DFT results

Calculations on Al incorporated on the Si sublattice complexed with a Cu interstitial in quartz (O₂Si) (P3₂21, No. 154) (charge state +1, C1 symmetry) with HSE06 at r2SCAN's lattice yield an average distance between the defect Al atom and 2 neighboring O atoms of 1.679 Å.